{"compound": "BaCaMnZn2As2O2", "space_group": "I4mm", "method": "DFT (r2SCAN)", "DOS near E_F (about ±0.2 eV) [states/eV per atom]": 0.080, "spin polarization around the Fermi energy [%]": 9.36, "maximum local spin moment [μB]": 4.314}
{"compound": "Dy2CuGa", "space_group": "P4/mmm", "system": "-2.25% uniaxial deformation along [001], cell otherwise fixed", "method": "LDA+U", "remark": "not the ground state", "DOS near E_F (about ±0.2 eV) [states/eV per atom]": 2.810, "mean carrier speed at the Fermi energy [10⁵ m/s]": 0.988, "spin polarization around the Fermi energy [%]": -80.71, "maximum local spin moment [μB]": 4.468}
{"compound": "Co2PtIr2Al3", "space_group": "Pmm2", "method": "DFT (LDA)", "DOS near E_F (about ±0.2 eV) [states/eV per atom]": 0.709, "spin polarization around the Fermi energy [%]": -10.06, "maximum local spin moment [μB]": 0.685}
{"compound": "Cr3Si-type Ti3Pt", "system": "sheared by +0.75% between the [110] and [001] axes", "method": "DFT-PBEsol", "DOS near E_F (about ±0.2 eV) [states/eV per atom]": 1.227, "strain energy [meV/atom]": 0.170, "σ_shear [GPa]": 0.451}
{"compound": "Sr2RhCdN", "space_group": "P4/mmm", "method": "DFT (LDA)", "DOS near E_F (about ±0.2 eV) [states/eV per atom]": 0.379}
{"compound": "Pd6AuCu", "space_group": "P4/mmm", "system": "uniaxially strained by -1.2% along [001]", "method": "DFT-PBEsol", "remark": "doubtful", "DOS near E_F (about ±0.2 eV) [states/eV per atom]": 1.030}
{"compound": "URhGa5", "space_group": "P4/mmm", "method": "DFT (r2SCAN)", "DOS near E_F (about ±0.2 eV) [states/eV per atom]": 0.452}
{"compound": "NaCl-type cerium nitride", "system": "biaxially strained by -0.5% in the (111) plane", "method": "PBEsol+D3(BJ)+SOC", "DOS near E_F (about ±0.2 eV) [states/eV per atom]": 1.534, "mean carrier speed at the Fermi energy [10⁵ m/s]": 1.863}
{"compound": "Ti2ZnN", "space_group": "R-3m", "method": "SCAN", "DOS near E_F (about ±0.2 eV) [states/eV per atom]": 0.601, "mean carrier speed at the Fermi energy [10⁵ m/s]": 3.104}
{"compound": "MgSc2Ge2", "space_group": "P4/mbm", "method": "optPBE-vdW", "DOS near E_F (about ±0.2 eV) [states/eV per atom]": 0.334}
{"compound": "Ba2AlO4", "space_group": "I4/mmm", "method": "hybrid DFT (HSE06)", "DOS near E_F (about ±0.2 eV) [states/eV per atom]": 0.611, "Hill shear modulus [GPa]": 48.48, "VRH Young's modulus [GPa]": 124.2, "stiffness matrix element C11 [GPa]": 150.5, "stiffness matrix element C12 [GPa]": 88.49, "stiffness matrix element C13 [GPa]": 55.81}
{"compound": "In3Al2P5", "space_group": "P4/mmm", "method": "DFT (r2SCAN)", "DOS near E_F (about ±0.2 eV) [states/eV per atom]": 0.305}
{"compound": "Ni2B", "space_group": "I4/mcm", "method": "DFT (LDA)", "DOS near E_F (about ±0.2 eV) [states/eV per atom]": 0.611}
{"compound": "ScTiCu", "space_group": "P-62m", "method": "BEEF-vdW", "DOS near E_F (about ±0.2 eV) [states/eV per atom]": 1.237, "spin polarization around the Fermi energy [%]": 25.02, "maximum local spin moment [μB]": 0.447}
{"compound": "CdSnSTe", "space_group": "I-4m2", "method": "r²SCAN-L", "DOS near E_F (about ±0.2 eV) [states/eV per atom]": 0.180}
{"compound": "MnBi2AlO6", "space_group": "R3", "method": "BEEF-vdW", "DOS near E_F (about ±0.2 eV) [states/eV per atom]": 0.319, "spin polarization around the Fermi energy [%]": 100, "maximum local spin moment [μB]": 3.668}
{"compound": "PbHgSe2", "space_group": "P4/mmm", "method": "DFT-PBEsol", "DOS near E_F (about ±0.2 eV) [states/eV per atom]": 0.329}
{"compound": "CoPtAl2", "space_group": "P2_1", "system": "+1.5% uniaxial deformation along [100], cell otherwise fixed", "method": "DFT (r2SCAN)", "DOS near E_F (about ±0.2 eV) [states/eV per atom]": 0.236, "spin polarization around the Fermi energy [%]": -19.31, "maximum local spin moment [μB]": 1.196}
{"compound": "CrAsS4", "space_group": "C2/m", "system": "initial structure: C2/m, variant 2", "method": "DFT (LDA)", "DOS near E_F (about ±0.2 eV) [states/eV per atom]": 0.588, "spin polarization around the Fermi energy [%]": 42.20, "maximum local spin moment [μB]": 2.183}
{"compound": "Ru2AgNiAl4", "space_group": "P4mm", "method": "DFT-PBEsol", "DOS near E_F (about ±0.2 eV) [states/eV per atom]": 0.501, "Hill shear modulus [GPa]": 82.89, "VRH Young's modulus [GPa]": 212.8, "stiffness matrix element C11 [GPa]": 275.6, "stiffness matrix element C12 [GPa]": 113.5, "stiffness matrix element C13 [GPa]": 125.8}
{"compound": "In3PAs2", "space_group": "Immm", "method": "DFT (r2SCAN)", "DOS near E_F (about ±0.2 eV) [states/eV per atom]": 0.526}
{"compound": "LaEuNi2O6", "space_group": "P4/mmm", "method": "DFT-PBEsol", "remark": "doubtful: the average over energy may be far from the value at the Fermi level itself, and can even change the other way", "DOS near E_F (about ±0.2 eV) [states/eV per atom]": 0.962}
{"compound": "Ba2FePbO6", "space_group": "Fm-3m", "system": "under 12 GPa pressure", "method": "LDA+U+SOC", "remark": "not the ground state", "DOS near E_F (about ±0.2 eV) [states/eV per atom]": 0.117, "maximum local spin moment [μB]": 3.561, "largest orbital moment magnitude on any atom [μB]": 0.014}
{"compound": "NiS2 (nickel disulfide)", "space_group": "P-3m1", "method": "DFT (LDA)", "remark": "doubtful: it relaxed to a cell whose proportions differ from the given one's by over 8%", "DOS near E_F (about ±0.2 eV) [states/eV per atom]": 0.461, "mean carrier speed at the Fermi energy [10⁵ m/s]": 4.883}
{"compound": "Cu6Pb", "space_group": "R-3m", "method": "DFT (r2SCAN)", "DOS near E_F (about ±0.2 eV) [states/eV per atom]": 0.292}
{"compound": "CaRuAs", "space_group": "P4/nmm", "method": "HSE06+D3(BJ)", "DOS near E_F (about ±0.2 eV) [states/eV per atom]": 0.532, "Hill shear modulus [GPa]": 56.45, "VRH Young's modulus [GPa]": 143.3, "stiffness matrix element C11 [GPa]": 215.3, "stiffness matrix element C12 [GPa]": 66.81, "stiffness matrix element C13 [GPa]": 68.40}
{"compound": "Ba4Zn2Al", "space_group": "R-3m", "method": "hybrid DFT (HSE06)", "DOS near E_F (about ±0.2 eV) [states/eV per atom]": 0.742, "Hill shear modulus [GPa]": 10.33, "VRH Young's modulus [GPa]": 25.24, "stiffness matrix element C11 [GPa]": 30.35, "stiffness matrix element C12 [GPa]": 12.26, "stiffness matrix element C13 [GPa]": 5.80}
{"compound": "PtCu3", "space_group": "Pm-3m", "system": "uniaxially strained by +3% along [110]", "method": "rVV10", "DOS near E_F (about ±0.2 eV) [states/eV per atom]": 0.449, "strain energy [meV/atom]": 4.560, "longitudinal stress in uniaxial tension (+) or compression (−) [GPa]": 3.472}
{"compound": "HfRu5Si4", "space_group": "P4/mmm", "method": "DFT (r2SCAN)", "DOS near E_F (about ±0.2 eV) [states/eV per atom]": 0.278}
{"compound": "PbGeS3", "space_group": "P-31m", "method": "rev-vdW-DF2", "remark": "doubtful", "DOS near E_F (about ±0.2 eV) [states/eV per atom]": 0.525}
{"compound": "Ta3NbRu3Co", "space_group": "Amm2", "method": "DFT (r2SCAN)", "DOS near E_F (about ±0.2 eV) [states/eV per atom]": 0.811}
{"compound": "Ba2Pt4GeSb3", "space_group": "P-4m2", "method": "vdW-DF-cx", "remark": "doubtful", "DOS near E_F (about ±0.2 eV) [states/eV per atom]": 0.576}